First-principles data

AlPtRhMn [F-43m, cubic], on the lattice of MnCoPtAl
functional: r2SCAN
magnetic moment: 1.23 μB per atom

CuNi2Nb [P4/mmm, tetragonal], on the lattice of NbIr2Cu
functional: MGGAC
magnetic moment: 0.51 μB per atom